Simulation summary

According to PBEsol+DMFT, CsCl-type rhodium aluminide has a largest lasting moment of a d shell in the paramagnet of 0.036 μB, a largest instantaneous moment of a d shell of 1.120 μB and a mass enhancement of the quasiparticles of 1.068.